Formula, Symmetry, System, Method, Distance from Na to Sb (the 4 nearest Sb) [Å]
AlSb, F-43m, "Na on Al's site, charge -2", PBEsol, 2.81